Computed values

According to PBEsol, Au2 Ga1 (I4/mmm) has a calculated band gap of 0.0 eV.